Calculated properties

Q: What does r²SCAN+rVV10 on rev-vdW-DF2 geometries give for an ordered monolayer of the alcohol C18H38O (R-OH → RO* + ½ H2, R = octadecyl) on bare Ir(111) (5.24 molecules per nm², 1 per cell) (remark: not checked against measurements)?
A: The substrate work function before coating is 5.64 eV.

Task: estimate the r²SCAN+rVV10 on rev-vdW-DF2 geometries result for an ordered monolayer of the alcohol C8H18O (R-OH → RO* + ½ H2, R = octyl) on bare (111)-oriented aluminum surface (3.63 molecules per nm², 1 per cell) (remark: not checked against measurements).
Answer: substrate work function before coating 4.17 eV

Task: estimate the optB88-vdW on rev-vdW-DF2 geometries result for an ordered monolayer of the carboxylic acid C3H6O2 (R-COOH → RCOO* + ½ H2, R = ethyl) on bare Pt(111) (4.28 molecules per nm², 2 per cell) (remark: not checked against measurements; noisy by about 0.05 eV).
Answer: substrate work function before coating 5.99 eV

Task: estimate the BEEF-vdW on rev-vdW-DF2 geometries result for an ordered monolayer of the thiol C6H5F9S (R-SH → RS* + ½ H2, R = 1H,1H,2H,2H-perfluorohexyl) on bare (100)-oriented copper surface (3.16 molecules per nm², 1 per cell) (remark: not checked against measurements).
Answer: substrate work function before coating 4.73 eV